pyrochlore Hg2O7Ta2 was studied in DD-r2SCANH with spin-orbit coupling, where its DD-r2SCANH minimum direct gap minus fundamental gap equals 0.58 eV. trigonal HfHgSe2 [P-3m1, No. 164] was studied in DD-r2SCANH with spin-orbit coupling, where its DD-r2SCANH minimum direct gap minus fundamental gap equals 0.51 eV. monoclinic Si6C6H7 [Cc, No. 9] was studied in DD-r2SCANH, where its DD-r2SCANH minimum direct gap minus fundamental gap equals 0.13 eV. Within DD-r2SCANH with spin-orbit coupling, rhombohedral ordered AlSe0.5S0.5 [R3m, No. 160] is found to have a DD-r2SCANH minimum direct gap minus fundamental gap of 1.06 eV.